{"compound": "pristine Ni(111)", "system": "ordered monolayer of the alcohol C4H10O (R-OH → RO* + ½ H2, R = butyl), coverage 4.81 molecules nm⁻², 1 per surface cell", "method": "optB88-vdW on rev-vdW-DF2 geometries", "remark": "not checked against measurements; uncertain by about 0.2 μB", "change in the ferromagnetic slab's spin moment on coating [μB per molecule]": 0.1}
{"compound": "Ge4SeS3", "space_group": "P-1", "system": "germanium-site titanium, ordered compound, not a random alloy, Wyckoff site 2i, 3 × S at d_avg = 2.44 Å", "method": "hybrid DFT (HSE06)", "distance from the Ti atom to its nearest neighbour, S (charge +1) [Å]": 2.40, "displacement of the Ti atom from the lattice site (charge +1) [Å]": 0.61, "distance from the Ti atom to its nearest neighbour, S (charge 0) [Å]": 2.51, "displacement of the Ti atom from the lattice site (charge 0) [Å]": 0.62, "distance from the Ti atom to its nearest neighbour, S (charge -2) [Å]": 2.49, "displacement of the Ti atom from the lattice site (charge -2) [Å]": 0.76}